## tetragonal Fe₂AsCl in P4mm
rev-vdW-DF2 results
magnetic moment per atom: 1.16 μB per atom